We ran transition-state theory on HSE06-D3(BJ)//r2SCAN+rVV10 on the reaction [C5HF6O2]* + HfCl4 → Cl* + [C5HF6O2]HfCl3* at a full inhibitor layer of hexafluoroacetylacetone (enol) (bound by Hhfac + OH* → C5HO2F6* + H2O; 2.5 per nm²), less one molecule per cell, on amorphous HfO2 with 6.7 OH/nm² (1.19 nm² cell, gas at 10 Pa) (remark: not checked against measurements; a lower path may exist; from a constrained structure, not a true saddle; in the adsorbed product the ligand only bridges to the surface; one patch of a glass that a learned potential made; the product can fall back, so it assumes a further step that takes 1 s; the reference layer relaxed to a lower form; the top may be a constrained point on the way into the layer; the top of the way in, as none of the reaction's own was located; with estimated vibrations) and found that its log10 of the site-normalized net reaction rate in s⁻¹ at 150 °C, with competing channels neglected is -4.2, its log10 of the site-normalized net reaction rate in s⁻¹ at 250 °C, with competing channels neglected is -3.5 and its log10 of the site-normalized net reaction rate in s⁻¹ at 350 °C, with competing channels neglected is -3.2.
When the reaction MoCl5 → MoCl4* + Cl* at a full inhibitor layer of aniline (bound by aniline → C6H6N* + ½ H2; 3.3 per nm²) on bare Ru(10-10) surface (0.92 nm² cell, gas at 10 Pa) is calculated with transition-state theory on r2SCAN+rVV10 (remark: not checked against measurements; each molecule is taken to wait as the bound ion; its electronic state is in doubt; r2SCAN+rVV10's magnetism here may be an artefact; the adsorbed precursor is ionized, so this holds only at about one per cell; the inhibitors move aside, over an unknown barrier; the product can fall back, so it assumes a further step that takes 1 s; with estimated vibrations), the log10 of the site-normalized net reaction rate in s⁻¹ at 250 °C, with competing channels neglected is -10.0, the log10 of the site-normalized net reaction rate in s⁻¹ at 400 °C, with competing channels neglected is -8.2 and the log10 of the site-normalized net reaction rate in s⁻¹ at 550 °C, with competing channels neglected is -7.9.
When the reaction Ru(EtCp)* + H2 → RuH(EtCp)* + H* (with that H on an atom that held the fragment) on amorphous Al2O3 surface with an OH density of 7.2 nm⁻² and chemisorbed O-Ru(EtCp)* formed when Ru(EtCp)(NC4H4) reacts at O-H* and releases pyrrole (1.11 nm² cell, gas at 10 Pa) is calculated with transition-state theory on ωB97M-V//r2SCAN+rVV10 (remark: not checked against measurements; one patch of a glass that a learned potential made; the precursor's own reaction is doubtful; the product can fall back, so it assumes a further step that takes 1 s; the reference surface relaxed to a lower form; the slab has a lower form), the log10 of the site-normalized net reaction rate in s⁻¹ at 150 °C, with competing channels neglected is -20.7, the log10 of the site-normalized net reaction rate in s⁻¹ at 250 °C, with competing channels neglected is -18.8, the log10 of the site-normalized net reaction rate in s⁻¹ at 350 °C, with competing channels neglected is -17.5 and the log10 of the site-normalized net reaction rate in s⁻¹ at 450 °C, with competing channels neglected is -16.6.
We ran transition-state theory on optB88-vdW//r2SCAN+rVV10 on the reaction C2H5S* + H2O → EtSH + OH* at a full inhibitor layer of ethanethiol (bound by EtSH → C2H5S* + ½ H2; 6.1 per nm²) on bare W(110) surface (1.48 nm² cell, gas at 10 Pa) (remark: r2SCAN+rVV10 missed its lab check on layers' densities and losses; the loss may only thin the layer) and found that its log10 of the site-normalized net reaction rate in s⁻¹ at 150 °C, with competing channels neglected is -10.7, its log10 of the site-normalized net reaction rate in s⁻¹ at 250 °C, with competing channels neglected is -7.6, its log10 of the site-normalized net reaction rate in s⁻¹ at 350 °C, with competing channels neglected is -5.6 and its log10 of the site-normalized net reaction rate in s⁻¹ at 450 °C, with competing channels neglected is -4.1.
When the reaction [C4H9S]* + Si(OH)(OtBu)3 → OH* + [C4H9S]Si(OtBu)3 (Si(OH)(OtBu)3 = tris(tert-butoxy)(hydroxy)silane) at a full inhibitor layer of butanethiol (bound by BuSH → C4H9S* + ½ H2; 5.9 per nm²), less one molecule per cell, on bare Mo(110) (1.54 nm² cell, gas at 10 Pa) is calculated with transition-state theory on rev-vdW-DF2//r2SCAN+rVV10 (remark: not checked against measurements; a surface atom is drawn up, over an unknown barrier; from a constrained structure, not a true saddle; the final products' energy is unknown; with estimated vibrations), the log10 of the site-normalized net reaction rate in s⁻¹ at 150 °C, with competing channels neglected is -89.2, the log10 of the site-normalized net reaction rate in s⁻¹ at 250 °C, with competing channels neglected is -72.9 and the log10 of the site-normalized net reaction rate in s⁻¹ at 350 °C, with competing channels neglected is -61.7.
When the reaction Cl* + RuO4 → RuO4Cl* (bound by one of its O in the place of that Cl) on α-cristobalite SiO2(101) with 4.9 Cl per nm² (1.63 nm² cell, gas at 10 Pa) is calculated with transition-state theory on HSE06-D3(BJ)//r2SCAN+rVV10 (remark: r2SCAN+rVV10 missed its lab check on sticking probabilities; the product can fall back, so it assumes a further step that takes 1 s), the log10 of the site-normalized net reaction rate in s⁻¹ at 150 °C, with competing channels neglected is -16.8, the log10 of the site-normalized net reaction rate in s⁻¹ at 250 °C, with competing channels neglected is -15.9, the log10 of the site-normalized net reaction rate in s⁻¹ at 350 °C, with competing channels neglected is -15.3 and the log10 of the site-normalized net reaction rate in s⁻¹ at 450 °C, with competing channels neglected is -14.8.
We ran transition-state theory on r2SCAN+rVV10 on the reaction [C4H9S]* + Ru(acac)2(CO)2 → [C4H9S]Ru(acac)2(CO)* + CO (Ru(acac)2(CO)2 = bis(acetylacetonato)dicarbonylruthenium) at a full inhibitor layer of butanethiol (bound by BuSH → C4H9S* + ½ H2; 5.6 per nm²) on pristine (100) surface of TiN (1.78 nm² cell, gas at 10 Pa) (remark: not checked against measurements; from a constrained structure, not a true saddle; the final products' energy is unknown; the reference layer relaxed to a lower form; with estimated vibrations) and found that its log10 of the site-normalized net reaction rate in s⁻¹ at 150 °C, with competing channels neglected is -75.9, its log10 of the site-normalized net reaction rate in s⁻¹ at 250 °C, with competing channels neglected is -62.4 and its log10 of the site-normalized net reaction rate in s⁻¹ at 350 °C, with competing channels neglected is -53.2.
When the reaction SiH3(NSi2H6) → SiH3* + NSi2H6* at a full inhibitor layer of aniline (bound by aniline → C6H6N* + ½ H2; 5.4 per nm²), less one molecule per cell, on bare Cu(111) surface (1.48 nm² cell, gas at 10 Pa) is calculated with transition-state theory on r2SCAN+rVV10 (remark: not checked against measurements; includes a rearrangement of the surface; other bonds change too; the inhibitors move aside, over an unknown barrier; the product can fall back, so it assumes a further step that takes 1 s; with estimated vibrations), the log10 of the site-normalized net reaction rate in s⁻¹ at 150 °C, with competing channels neglected is -13.5, the log10 of the site-normalized net reaction rate in s⁻¹ at 250 °C, with competing channels neglected is -13.9 and the log10 of the site-normalized net reaction rate in s⁻¹ at 350 °C, with competing channels neglected is -14.0.
When the reaction Si-H* + SiH3Cl → Si-Cl* + SiH4 on Si0.5Ge0.5(100)(2×1) at 1 ML H coverage (one H on each dimer atom) (1.22 nm² cell, gas at 10 Pa) is calculated with transition-state theory on optB88-vdW//r2SCAN+rVV10 (remark: r2SCAN+rVV10 missed its lab check on sticking probabilities; one random arrangement of the alloy; with estimated vibrations), the log10 of the site-normalized net reaction rate in s⁻¹ at 150 °C, with competing channels neglected is -14.1, the log10 of the site-normalized net reaction rate in s⁻¹ at 250 °C, with competing channels neglected is -11.1, the log10 of the site-normalized net reaction rate in s⁻¹ at 350 °C, with competing channels neglected is -9.1 and the log10 of the site-normalized net reaction rate in s⁻¹ at 450 °C, with competing channels neglected is -7.6.